First-principles data

YAgSSe (space group No. 166) / r²SCAN (remark: without LO-TO splitting) / highest zone-center phonon frequency: 297 cm-1